{"compound": "Nb2 Pt1 S8 Ti1", "space_group": "P3m1", "system": "-1.2% biaxial strain in the (0001) plane", "method": "LDA", "volume per atom [Å^3/atom]": 17.5}